We ran phonons alone in r2SCAN, at 300 K on Pd6ZrY in No. 194 and found that its mean free path of electrons at 300 K in r2SCAN, with any correction for spin-orbit coupling is 42.4 nm and its phonon-limited resistivity at 300 K in r2SCAN, with any correction for spin-orbit coupling is 5.80 μΩ cm. When ZrHf2O in No. 9 is calculated with the Boltzmann equation for a metal (on r2SCAN's electron-phonon coupling, with PBEsol's spin-orbit correction), the mean free path of electrons at 300 K in r2SCAN, with any correction for spin-orbit coupling is 6.9 nm, the phonon-limited resistivity at 300 K is 58.43 μΩ cm, the resistivity at 300 K of a square wire 8 nm wide in r2SCAN, with any correction for spin-orbit coupling is 55.2 μΩ cm, the Drude lifetime of the electrons at 300 K in r2SCAN, with any correction for spin-orbit coupling is 20.3 fs, the ratio of the highest to the lowest resistivity by direction in r2SCAN, with any correction for spin-orbit coupling is 2.48 and the phonon-limited resistivity at 300 K along the best direction in r2SCAN, with any correction for spin-orbit coupling is 35.52 μΩ cm. When W7Ti in No. 123 is calculated with the Boltzmann equation for a metal (on r2SCAN's electron-phonon coupling, with PBEsol's spin-orbit correction), the mean free path of electrons at 300 K in r2SCAN, with any correction for spin-orbit coupling is 24.2 nm, the phonon-limited resistivity at 300 K in r2SCAN, with any correction for spin-orbit coupling is 5.80 μΩ cm, the resistivity at 300 K of a square wire 8 nm wide in r2SCAN, with any correction for spin-orbit coupling is 21.6 μΩ cm, the Drude lifetime of the electrons at 300 K in r2SCAN, with any correction for spin-orbit coupling is 25.9 fs, the ratio of the highest to the lowest resistivity by direction in r2SCAN, with any correction for spin-orbit coupling is 1.06 and the phonon-limited resistivity at 300 K along the best direction in r2SCAN, with any correction for spin-orbit coupling is 5.58 μΩ cm. When K5OCl in No. 15 is calculated with phonons alone in r2SCAN, at 300 K, the mean free path of electrons at 300 K in r2SCAN, with any correction for spin-orbit coupling is 15.2 nm and the phonon-limited resistivity at 300 K is 36.09 μΩ cm. When Sr2CuSi in R3m is calculated with phonons alone in r2SCAN, at 300 K, the mean free path of electrons at 300 K in r2SCAN, with any correction for spin-orbit coupling is 7.3 nm and the phonon-limited resistivity at 300 K is 36.61 μΩ cm. We ran phonons alone in r2SCAN, at 300 K on NaCa2C6S2 in P3m1 and found that its mean free path of electrons at 300 K in r2SCAN, with any correction for spin-orbit coupling is 29.9 nm and its phonon-limited resistivity at 300 K in r2SCAN, with any correction for spin-orbit coupling is 10.18 μΩ cm. When Rb3Au3Zn4 in P-3m1 is calculated with the Boltzmann equation for a metal (on r2SCAN's electron-phonon coupling, with PBEsol's spin-orbit correction), the mean free path of electrons at 300 K in r2SCAN, with any correction for spin-orbit coupling is 10.8 nm, the phonon-limited resistivity at 300 K in r2SCAN, with any correction for spin-orbit coupling is 23.24 μΩ cm, the resistivity at 300 K of a square wire 8 nm wide in r2SCAN, with any correction for spin-orbit coupling is 26.3 μΩ cm, the Drude lifetime of the electrons at 300 K in r2SCAN, with any correction for spin-orbit coupling is 10.8 fs, the ratio of the highest to the lowest resistivity by direction is 169.75 and the phonon-limited resistivity at 300 K along the best direction is 15.54 μΩ cm. We ran phonons alone in r2SCAN, at 300 K on Zr4ScN5 in No. 87 and found that its mean free path of electrons at 300 K in r2SCAN, with any correction for spin-orbit coupling is 6.1 nm and its phonon-limited resistivity at 300 K is 15.19 μΩ cm. When InZn16Y2 in No. 160 is calculated with phonons alone in r2SCAN, at 300 K, the mean free path of electrons at 300 K in r2SCAN, with any correction for spin-orbit coupling is 14.0 nm and the phonon-limited resistivity at 300 K in r2SCAN, with any correction for spin-orbit coupling is 15.83 μΩ cm. We ran phonons alone in r2SCAN, at 300 K on Cu2Y2Ge3 in No. 63 and found that its mean free path of electrons at 300 K in r2SCAN, with any correction for spin-orbit coupling is 9.8 nm and its phonon-limited resistivity at 300 K in r2SCAN, with any correction for spin-orbit coupling is 36.18 μΩ cm. When TiSc3B8 in No. 69 is calculated with phonons alone in r2SCAN, at 300 K, the mean free path of electrons at 300 K in r2SCAN, with any correction for spin-orbit coupling is 13.5 nm and the phonon-limited resistivity at 300 K is 10.08 μΩ cm. We ran the Boltzmann equation for a metal (on r2SCAN's electron-phonon coupling, with PBEsol's spin-orbit correction) on V2WRe in P42/mmc and found that its mean free path of electrons at 300 K in r2SCAN, with any correction for spin-orbit coupling is 3.5 nm, its phonon-limited resistivity at 300 K is 35.62 μΩ cm, its resistivity at 300 K of a square wire 8 nm wide in r2SCAN, with any correction for spin-orbit coupling is 46.0 μΩ cm, its Drude lifetime of the electrons at 300 K in r2SCAN, with any correction for spin-orbit coupling is 8.5 fs, its ratio of the highest to the lowest resistivity by direction in r2SCAN, with any correction for spin-orbit coupling is 1.09 and its phonon-limited resistivity at 300 K along the best direction in r2SCAN, with any correction for spin-orbit coupling is 34.63 μΩ cm.